First-principles data

We ran optB86b-vdW+U on rhombohedral KGdTe2 [R-3m, #166] (+1.5% uniaxial strain parallel to [1-100]) and found that its net spin moment is 1.8 μ_B/atom. When monoclinic Fe5CoNi [Cm, #8] (-4.5% biaxial strain in (100), no Poisson relaxation) is calculated with optB88-vdW, the net spin moment is 2.1 μ_B/atom. When cubic NpAl3 [Pm-3m, #221] (+3% uniaxial strain parallel to [110]) is calculated with HSE06 (remark: not the ground state), the net spin moment is 1.0 μ_B/atom. We ran optPBE-vdW on tetragonal Mn2Pd3Ni5 [P4/mmm, #123] and found that its net spin moment is 1.0 μ_B/atom.